{"formula": "CrBr₂", "sg": "No. 12", "case": "at 3 GPa", "xc": "PBE", "remark": "not the ground state", "largest spin moment on one atom [μB]": 3.733}